| crystal | symmetry | case | functional | heat of formation [eV per atom] |
|---|---|---|---|---|
| SnP | P63/mmc | starting from the NiAs-type structure | PBE | 0.03 |